Computed values

crystal  space group  system  method  remark  result
CuInMo2O8  C2/c  electrons  HSE06 with spin–orbit coupling  -  thermoelectric power (TEP) at 900 K with doping of 1e+18 per cubic centimetre -601 uV/K; thermoelectric power (TEP) at 900 K with doping of 1e+19 per cubic centimetre -543 uV/K; thermoelectric power (TEP) at 900 K with doping of 1e+20 per cubic centimetre -347 uV/K; thermoelectric power (TEP) at 900 K with doping of 1e+21 per cubic centimetre -154 uV/K
ThCr2Si2-type Zn2BaAs2  -  free carriers (electrons)  HSE06 with spin–orbit coupling  -  thermoelectric power (TEP) at 900 K with doping of 1e+18 per cubic centimetre -81 uV/K; thermoelectric power (TEP) at 900 K with doping of 1e+19 per cubic centimetre -200 uV/K; thermoelectric power (TEP) at 900 K with doping of 1e+20 per cubic centimetre -131 uV/K
Al2CaC2  P-3m1, no. 164  hole transport  r2SCAN with spin–orbit coupling  The undoped crystal's own electrons and holes change the coefficient by 10 μV/K or more up to 10¹⁸ per cm³ at 900 K, and the second set's often at heavier doping and lower temperature too. Those values hang on the gap, and on giving electrons and holes the same relaxation time. r2SCAN usually makes a gap too narrow. HSE06 gives these bands a gap of 1.59 eV  thermoelectric power (TEP) at 900 K with doping of 1e+18 per cubic centimetre 606 uV/K; thermoelectric power (TEP) at 900 K with doping of 1e+19 per cubic centimetre 551 uV/K; thermoelectric power (TEP) at 900 K with doping of 1e+20 per cubic centimetre 357 uV/K; thermoelectric power (TEP) at 900 K with doping of 1e+21 per cubic centimetre 176 uV/K
ZnSeO3 (zinc selenite)  Pnma, no. 62  free carriers (electrons)  HSE06 with spin–orbit coupling  -  thermoelectric power (TEP) at 900 K with doping of 1e+18 per cubic centimetre -743 uV/K; thermoelectric power (TEP) at 900 K with doping of 1e+19 per cubic centimetre -544 uV/K; thermoelectric power (TEP) at 900 K with doping of 1e+20 per cubic centimetre -348 uV/K; thermoelectric power (TEP) at 900 K with doping of 1e+21 per cubic centimetre -163 uV/K
Zn2HfO4  C2/m  electrons  HSE06 with spin–orbit coupling  -  thermoelectric power (TEP) at 900 K with doping of 1e+18 per cubic centimetre -512 uV/K; thermoelectric power (TEP) at 900 K with doping of 1e+19 per cubic centimetre -316 uV/K; thermoelectric power (TEP) at 900 K with doping of 1e+20 per cubic centimetre -139 uV/K
SrGeF6 (strontium hexafluorogermanate)  R-3, no. 148  hole transport  r2SCAN with spin–orbit coupling  The holes are so heavy that they may hop rather than move in bands, which the calculation assumes  thermoelectric power (TEP) at 900 K with doping of 1e+18 per cubic centimetre 930 uV/K; thermoelectric power (TEP) at 900 K with doping of 1e+19 per cubic centimetre 732 uV/K; thermoelectric power (TEP) at 900 K with doping of 1e+20 per cubic centimetre 533 uV/K; thermoelectric power (TEP) at 900 K with doping of 1e+21 per cubic centimetre 335 uV/K
Ag2SiSe3  Cc, no. 9  free carriers (electrons)  r2SCAN with spin–orbit coupling  -  thermoelectric power (TEP) at 900 K with doping of 1e+18 per cubic centimetre -451 uV/K; thermoelectric power (TEP) at 900 K with doping of 1e+19 per cubic centimetre -258 uV/K; thermoelectric power (TEP) at 900 K with doping of 1e+20 per cubic centimetre -104 uV/K
GeAsTe3  P-31m, no. 162  free carriers (electrons)  r2SCAN with spin–orbit coupling  The undoped crystal's own electrons and holes change the coefficient by 10 μV/K or more up to 10¹⁸ per cm³ at 600 K and up to 10¹⁹ at 900 K, and the second set's often at heavier doping and lower temperature too. Those values hang on the gap, and on giving electrons and holes the same relaxation time. r2SCAN usually makes a gap too narrow. HSE06 gives these bands a gap of 0.53 eV  thermoelectric power (TEP) at 900 K with doping of 1e+18 per cubic centimetre -109 uV/K; thermoelectric power (TEP) at 900 K with doping of 1e+19 per cubic centimetre -212 uV/K; thermoelectric power (TEP) at 900 K with doping of 1e+20 per cubic centimetre -194 uV/K; thermoelectric power (TEP) at 900 K with doping of 1e+21 per cubic centimetre -93 uV/K
Na2S2O8 (sodium persulfate)  P-1, no. 2  hole transport  r2SCAN with spin–orbit coupling  The holes are so heavy that they may hop rather than move in bands, which the calculation assumes  thermoelectric power (TEP) at 900 K with doping of 1e+18 per cubic centimetre 848 uV/K; thermoelectric power (TEP) at 900 K with doping of 1e+19 per cubic centimetre 650 uV/K; thermoelectric power (TEP) at 900 K with doping of 1e+20 per cubic centimetre 451 uV/K; thermoelectric power (TEP) at 900 K with doping of 1e+21 per cubic centimetre 252 uV/K
CaCuAsO4  Imma  holes  r2SCAN with spin–orbit coupling  -  thermoelectric power (TEP) at 900 K with doping of 1e+18 per cubic centimetre 729 uV/K; thermoelectric power (TEP) at 900 K with doping of 1e+19 per cubic centimetre 531 uV/K; thermoelectric power (TEP) at 900 K with doping of 1e+20 per cubic centimetre 334 uV/K; thermoelectric power (TEP) at 900 K with doping of 1e+21 per cubic centimetre 145 uV/K
Nb2O3 (niobium(III) oxide)  C2/c, no. 15  hole transport  HSE06 with spin–orbit coupling  -  thermoelectric power (TEP) at 900 K with doping of 1e+18 per cubic centimetre -5 uV/K; thermoelectric power (TEP) at 900 K with doping of 1e+19 per cubic centimetre -5 uV/K; thermoelectric power (TEP) at 900 K with doping of 1e+20 per cubic centimetre -5 uV/K; thermoelectric power (TEP) at 900 K with doping of 1e+21 per cubic centimetre 2 uV/K
leiteite (zinc metaarsenite)  -  free carriers (electrons)  HSE06 with spin–orbit coupling  -  thermoelectric power (TEP) at 900 K with doping of 1e+18 per cubic centimetre -728 uV/K; thermoelectric power (TEP) at 900 K with doping of 1e+19 per cubic centimetre -530 uV/K; thermoelectric power (TEP) at 900 K with doping of 1e+20 per cubic centimetre -333 uV/K; thermoelectric power (TEP) at 900 K with doping of 1e+21 per cubic centimetre -151 uV/K
Li8SnO6  R-3  electrons  HSE06 with spin–orbit coupling  -  thermoelectric power (TEP) at 900 K with doping of 1e+18 per cubic centimetre -572 uV/K; thermoelectric power (TEP) at 900 K with doping of 1e+19 per cubic centimetre -375 uV/K; thermoelectric power (TEP) at 900 K with doping of 1e+20 per cubic centimetre -188 uV/K
Ca4GeS5  I4, no. 79  hole transport  r2SCAN with spin–orbit coupling  -  thermoelectric power (TEP) at 900 K with doping of 1e+18 per cubic centimetre 708 uV/K; thermoelectric power (TEP) at 900 K with doping of 1e+19 per cubic centimetre 510 uV/K; thermoelectric power (TEP) at 900 K with doping of 1e+20 per cubic centimetre 311 uV/K; thermoelectric power (TEP) at 900 K with doping of 1e+21 per cubic centimetre 104 uV/K
AlInZnSe4  I-4, no. 82  free carriers (electrons)  r2SCAN with spin–orbit coupling  -  thermoelectric power (TEP) at 900 K with doping of 1e+18 per cubic centimetre -440 uV/K; thermoelectric power (TEP) at 900 K with doping of 1e+19 per cubic centimetre -249 uV/K; thermoelectric power (TEP) at 900 K with doping of 1e+20 per cubic centimetre -113 uV/K
IrAgS2  P21/m, no. 11  free carriers (electrons)  r2SCAN with spin–orbit coupling  The undoped crystal's own electrons and holes change the coefficient by 10 μV/K or more up to 10¹⁸ per cm³ at 900 K, and the second set's often at heavier doping and lower temperature too. Those values hang on the gap, and on giving electrons and holes the same relaxation time. r2SCAN usually makes a gap too narrow. HSE06 gives these bands a gap of 1.82 eV  thermoelectric power (TEP) at 900 K with doping of 1e+18 per cubic centimetre -587 uV/K; thermoelectric power (TEP) at 900 K with doping of 1e+19 per cubic centimetre -478 uV/K; thermoelectric power (TEP) at 900 K with doping of 1e+20 per cubic centimetre -284 uV/K; thermoelectric power (TEP) at 900 K with doping of 1e+21 per cubic centimetre -121 uV/K
beta-cesium lead bromide  -  free carriers (electrons)  r2SCAN with spin–orbit coupling  -  thermoelectric power (TEP) at 900 K with doping of 1e+18 per cubic centimetre -455 uV/K; thermoelectric power (TEP) at 900 K with doping of 1e+19 per cubic centimetre -264 uV/K; thermoelectric power (TEP) at 900 K with doping of 1e+20 per cubic centimetre -115 uV/K
BiTaO4 (bismuth tantalate)  Pnc2, no. 30  free carriers (electrons)  HSE06 with spin–orbit coupling  -  thermoelectric power (TEP) at 900 K with doping of 1e+18 per cubic centimetre -772 uV/K; thermoelectric power (TEP) at 900 K with doping of 1e+19 per cubic centimetre -573 uV/K; thermoelectric power (TEP) at 900 K with doping of 1e+20 per cubic centimetre -376 uV/K; thermoelectric power (TEP) at 900 K with doping of 1e+21 per cubic centimetre -183 uV/K
BaCa(CO3)2  P321  holes  HSE06 with spin–orbit coupling  -  thermoelectric power (TEP) at 900 K with doping of 1e+18 per cubic centimetre 779 uV/K; thermoelectric power (TEP) at 900 K with doping of 1e+19 per cubic centimetre 581 uV/K; thermoelectric power (TEP) at 900 K with doping of 1e+20 per cubic centimetre 382 uV/K; thermoelectric power (TEP) at 900 K with doping of 1e+21 per cubic centimetre 180 uV/K
ZnBiF5  C2/c, no. 15  hole transport  r2SCAN with spin–orbit coupling  -  thermoelectric power (TEP) at 900 K with doping of 1e+18 per cubic centimetre 775 uV/K; thermoelectric power (TEP) at 900 K with doping of 1e+19 per cubic centimetre 577 uV/K; thermoelectric power (TEP) at 900 K with doping of 1e+20 per cubic centimetre 378 uV/K; thermoelectric power (TEP) at 900 K with doping of 1e+21 per cubic centimetre 179 uV/K
Cu2MgSnSe4  I-4  electrons  HSE06 with spin–orbit coupling  -  thermoelectric power (TEP) at 900 K with doping of 1e+18 per cubic centimetre -422 uV/K; thermoelectric power (TEP) at 900 K with doping of 1e+19 per cubic centimetre -248 uV/K; thermoelectric power (TEP) at 900 K with doping of 1e+20 per cubic centimetre -143 uV/K
TiNb3O6  R-3  electrons  r2SCAN+U with spin–orbit coupling  The undoped crystal's own electrons and holes change the coefficient by 10 μV/K or more up to 10¹⁸ per cm³ at 600 K and up to 10²⁰ at 900 K, and the second set's often at heavier doping and lower temperature too. Those values, of which some even have their sign reversed, hang on the gap, and on giving electrons and holes the same relaxation time. HSE06 gives these bands a gap of 1.36 eV  thermoelectric power (TEP) at 900 K with doping of 1e+18 per cubic centimetre 79 uV/K; thermoelectric power (TEP) at 900 K with doping of 1e+19 per cubic centimetre -101 uV/K; thermoelectric power (TEP) at 900 K with doping of 1e+20 per cubic centimetre -361 uV/K; thermoelectric power (TEP) at 900 K with doping of 1e+21 per cubic centimetre -178 uV/K
Na3As-type rubidium antimonide  -  hole transport  r2SCAN with spin–orbit coupling  The undoped crystal's own electrons and holes change the coefficient by 10 μV/K or more up to 10¹⁹ per cm³ at 600 K and up to 10²⁰ at 900 K, and the second set's often at heavier doping and lower temperature too. Those values, of which some even have their sign reversed, hang on the gap, and on giving electrons and holes the same relaxation time. r2SCAN usually makes a gap too narrow. HSE06 gives these bands a gap of 0.59 eV  thermoelectric power (TEP) at 900 K with doping of 1e+18 per cubic centimetre -215 uV/K; thermoelectric power (TEP) at 900 K with doping of 1e+19 per cubic centimetre -215 uV/K; thermoelectric power (TEP) at 900 K with doping of 1e+20 per cubic centimetre 173 uV/K; thermoelectric power (TEP) at 900 K with doping of 1e+21 per cubic centimetre 207 uV/K
NbScSr2O6  P21/c, no. 14  hole transport  r2SCAN with spin–orbit coupling  -  thermoelectric power (TEP) at 900 K with doping of 1e+18 per cubic centimetre 886 uV/K; thermoelectric power (TEP) at 900 K with doping of 1e+19 per cubic centimetre 688 uV/K; thermoelectric power (TEP) at 900 K with doping of 1e+20 per cubic centimetre 490 uV/K; thermoelectric power (TEP) at 900 K with doping of 1e+21 per cubic centimetre 291 uV/K